We ran HSE06 on Ge replacing Ga, plus added H, near the interface of an amorphous Al$_{2}$O$_{3}$ layer on amorphous InGaZnO$_{4}$ (2.2 Å deep in a-InGaZnO$_{4}$, measured from interface 1) (remark: one site in one model; not checked against measurements) and found that its passivation reaction energy (negative if exothermic) exchanging atoms with H2 molecules (Fermi level at mid-gap of amorphous InGaZnO4) is -2.07 eV.

When a Ga vacancy with added 3 H near the interface of amorphous SiO2 on amorphous InGaZnO4 (model 2) (2.4 Å into the amorphous InGaZnO4 from interface 1) is calculated with HISS (remark: one site in one model; includes a wider rearrangement of the stack; not checked against measurements), the passivation reaction energy (negative if exothermic) exchanging atoms with H2 molecules (Fermi level at mid-gap of amorphous InGaZnO4) is -6.05 eV.

We ran HSE06 on N replacing O, plus added H, near the interface of an amorphous HfO$_{2}$ layer on amorphous InGaZn$_{4}$O$_{7}$ (6.7 Å deep in a-InGaZn$_{4}$O$_{7}$, measured from interface 1) (remark: one site in one model; includes a wider rearrangement of the stack; the passivant doesn't stay bonded at the defect; its depth differs with its charge; not checked against measurements) and found that its passivation reaction energy (negative if exothermic) exchanging atoms with H2 molecules (Fermi level at mid-gap of amorphous InGaZn4O7) is -1.84 eV.

We ran HISS on a regular Si-Si bond with added H near the interface of SiO2 on Si(001) (0.2 Å deep in a-SiO$_{2}$, measured from interface 2) (remark: one site in one model; the passivant doesn't stay bonded at the defect; the defect moves or rebonds away from this site; not checked against measurements) and found that its passivation reaction energy (negative if exothermic) exchanging atoms with H2 molecules (Fermi level at mid-gap of Si) is 0.83 eV.

When a Si vacancy with added 3 H near the interface of SiO2 on the polar faces of 4H-SiC (Si-face (0001) 4H-SiC under study at interface 1 with SiO$_{2}$, defect depth 3.2 Å in the 4H-SiC) is calculated with HSE06 (remark: one site in one model; the defect moves or rebonds away from this site; not checked against measurements), the passivation reaction energy (negative if exothermic) exchanging atoms with H2 molecules (Fermi level at mid-gap of 4H-SiC) is -5.03 eV.